Calculated properties

When Ni<sub>2</sub>Ge (P6<sub>3</sub>/mmc) (r2SCAN-optimized geometry) is calculated with DFT (PBEsol) (remark: the lattice has imaginary phonons at 295 K in one or more functionals), the ⟨v<sub>F</sub>⟩ is 4.76 ×10⁵ m/s.
We ran r²SCAN+rVV10 on AlN(10-10), with one OH on each top Al and one H on each top N, after adsorbing 6.5 HF per nm² (lateral cell area of 0.93 nm²) (remark: a rebuilt layer, which a real surface needn't reach; the starting surface has a lower form) and found that its mean atoms-in-molecules (AIM) charge by Bader partitioning for added H with N coordination number 1 is 0.37 e and its r(H-N), average bond length for added H atoms bonded to 1 N is 1.017 Å.